A surface Ge atom (bonded to 3 Si, and to B of the adsorbate; 0.4 Å below the adsorbate-free surface's top heavy atom) beside reacted BCl3 (split into BCl2 (on Ge) and Cl (on Si)) on uncovered (100) face of Si$_{0.5}$Ge$_{0.5}$, reconstructed into asymmetric dimers with primitive (2×2) periodicity (coverage = 0.82/nm2) was studied in r2SCAN+rVV10 (remark: one random arrangement of the alloy; other products may be lower), where its shortest Ge–Si bond equals 2.40 angstrom, its maximum bond distance r$_{max}$(Ge–Si) equals 2.46 angstrom and its Ge(surface)-B(adsorbate) bond distance equals 2.05 angstrom.